formula & symmetry & method & result \\
\hline
Ca2Tl8N & P-3m1 & r2SCAN+rVV10 & crystallographic density D_x 9.87 g cm⁻³; decomposition energy (negative if stable) 17 meV atom⁻¹; cohesive energy 2.85 eV atom⁻¹; DOS(E_F) 0.36 per eV per atom \\
TlICl2 & R-3m & r2SCAN+rVV10 & crystallographic density D_x 5.51 g cm⁻³; decomposition energy (negative if stable) 53 meV atom⁻¹; cohesive energy 2.34 eV atom⁻¹ \\